Computed values

[GGA-PBE] NdAlSi (I4_1md, #109): mean atomic volume = 21.7 A^3/atom
[r²SCAN+rVV10] Li3ZnInGe2 (R3m): mean atomic volume = 16.9 A^3/atom
[r²SCAN] ScAl3P4 (P-43m, #215): mean atomic volume = 21.9 A^3/atom
[r²SCAN] Pt2HfSi (P63/mmc): mean atomic volume = 16.5 A^3/atom